{"formula": "cubic Ge7C", "sg": "P-43m, #215", "xc": "PBE+D2", "remark": "doubtful: it includes the strain energy of another functional's geometry", "formation energy per atom [eV per atom]": 0.27}
{"formula": "trigonal Ga2InN3", "sg": "P3m1, #156", "xc": "GGA-PBEsol", "formation energy per atom [eV per atom]": -0.35}
{"formula": "tetragonal Au2ClI", "sg": "P4mm, #99", "xc": "MACE-MPA-0+D3(BJ) (machine-learned potential)", "formation energy per atom [eV per atom]": -0.08}
{"formula": "Ga7AlP3As5", "sg": "Cm", "xc": "WC", "formation energy per atom [eV per atom]": -0.36}
{"formula": "monoclinic GeSi5C5Sn", "sg": "Cm, #8", "xc": "GGA-PBE", "remark": "doubtful: it includes the strain energy of another functional's geometry", "formation energy per atom [eV per atom]": 0.30}
{"formula": "Pb2TiRuO6", "sg": "P4/mmm", "xc": "r²SCAN", "remark": "doubtful", "formation energy per atom [eV per atom]": -1.82}
{"formula": "tetragonal Sn2STe", "sg": "P4/mmm, #123", "xc": "SevenNet-l3i5 (machine-learned potential)", "formation energy per atom [eV per atom]": -0.28}
{"formula": "InGaAl2S6", "sg": "Pm", "xc": "PBE+D3(BJ)", "remark": "doubtful: it includes the strain energy of another functional's geometry", "formation energy per atom [eV per atom]": -0.89}